DFT results

1. amorphous InGaZnO4 with a low mass density of 4.75 g cm⁻³, O atom (bonded to 1 In, 1 Ga and 1 Zn at 1.88 to 2.30 Å), sample 8, generated by quenching, no defect introduced: r2SCAN (remark: such values missed their lab check; a learned potential made the glass) quadrupole coupling C_Q of ¹⁷O 5.09 MHz, field-gradient asymmetry η 0.09